Calculated properties

At the MACE-MPA-0 (machine-learned potential) level, Lu2GeTe (I-42d) shows a ΔHf of -0.56 eV/atom. According to PET-OMAD-S (machine-learned potential), K5P2Rb (P3m1, #156) has a ΔHf of -0.21 eV/atom. According to DFT (PBEsol), CaCuScSe3 (P2_1/m, #11) has a ΔHf of -1.45 eV/atom. At the SCAN+rVV10 level, TaNb4Se4 (I4/m) (remark: doubtful: it includes the strain energy of another functional's geometry) shows a ΔHf of -0.74 eV/atom. At the DFT (PBEsol) level, Ir2Pt12Rh (I4/m, #87) shows a ΔHf of 0.03 eV/atom. According to rev-vdW-DF2, an atomically thin sheet of PtSeTe (P-3m1, #164) (1-layer) has a ΔHf of -0.27 eV/atom. According to vdW-DF3-opt1, HgMgTe6Zn4 (Cm, #8) (remark: doubtful: it includes the strain energy of another functional's geometry) has a ΔHf of -0.40 eV/atom. According to DFT (PBEsol), CoCu2 (Fm-3m, #225) has a ΔHf of 0.74 eV/atom. At the DFT (LDA) level, PtSSe3V (Cm, #8) (remark: doubtful: it includes the strain energy of another functional's geometry) shows a ΔHf of -0.52 eV/atom. According to MACE-MPA-0 (machine-learned potential), GeO8Zn6 (Fm-3m, #225) has a ΔHf of -1.53 eV/atom. According to MACE-MPA-0 (machine-learned potential), Pb6STe5 (C2/m, #12) has a ΔHf of -0.44 eV/atom. At the hybrid DFT (HSE06) level, Hf2TiNbN4 (I-4m2) (remark: doubtful: it includes the strain energy of another functional's geometry) shows a ΔHf of -1.58 eV/atom. At the r2SCAN+D3(BJ) level, an atomically thin sheet of Ga6S2SeTe3 (Cm, #8) (1-layer) shows a ΔHf of -0.50 eV/atom. At the SevenNet-0 (machine-learned potential) level, Ni2SeTe2 (P-1, #2) shows a ΔHf of -0.20 eV/atom. According to DFT (PBEsol), In5SSe2Te2 (R3m, #160) has a ΔHf of -0.37 eV/atom. At the DFT (LDA) level, BiSb3Se8 (P1, #1) (remark: doubtful: it includes the strain energy of another functional's geometry) shows a ΔHf of -0.18 eV/atom.